Within DFT (PBE), the cerium titanium gallium antimonide CeTi2Ga2Sb [P4mm, No. 99] (under 2 GPa) is found to have a net moment of 0.14 μB per atom.
Within DFT-LDA, Fe2Co2Au3 [I4mm] (on the lattice of Fe2Co2Ni3) is found to have a net moment of 1.01 μB per atom.
Within DFT (PBE), NbVSe4 [Cmmm] (remark: not the ground state) is found to have a net moment of 0.25 μB per atom.
intermetallic Ti3Ru2Al3 [Pmm2, No. 25] was studied in DFT (PBEsol), where its net moment equals 0.00 μB per atom.